{"compound": "CrTe7S7O29(SO3)", "space_group": "P1", "method": "DFT-r2SCAN", "rigidity modulus [GPa]": 20, "Young modulus [GPa]": 49}
{"compound": "RbScHBP2O9", "space_group": "P-1", "method": "DFT-r2SCAN", "rigidity modulus [GPa]": 35, "Young modulus [GPa]": 89}
{"compound": "AgInSnSe4", "space_group": "#82", "method": "r2SCAN+rVV10", "rigidity modulus [GPa]": 15, "Young modulus [GPa]": 40}
{"compound": "Hf3Ni4Ge2Si2", "space_group": "#71", "method": "DFT-r2SCAN", "rigidity modulus [GPa]": 103, "Young modulus [GPa]": 260}